At the HSE06 on r2SCAN geometries level, an O atom (bonded to 2 In, 1 Ga and 1 Zn; 3.77 Å from the defect) at interstitial H (charge +1; as a hydroxyl; nearest metals Zn at 2.5 Å, Zn at 2.5 Å, In at 2.8 Å, Zn at 3.4 Å and In at 3.5 Å) in underdense amorphous InGaZnO4 of density 5.53 g/cm³ (remark: such values missed their lab check; a learned potential made the glass) shows a ¹⁷O C_Q of 3.36 MHz.
At the LAK on r2SCAN geometries level, an O atom (bonded to 3 In and 1 Ga; 2.76 Å from the defect) at interstitial H (charge +1; as a hydroxyl; nearest metals Zn at 2.3 Å, In at 2.6 Å, In at 2.7 Å, In at 2.9 Å and In at 2.9 Å) in amorphous In-Ga-Zn oxide (In:Ga:Zn = 2:1:1) (remark: such values missed their lab check; a learned potential made the glass) shows a ¹⁷O C_Q of -2.21 MHz.